Y5CSe4 in #87 by MACE-MPA-0 (machine-learned potential) => average volume per atom 23 Å^3/atom
MgZnCu2N in #123 by PBEsol => average volume per atom 13 Å^3/atom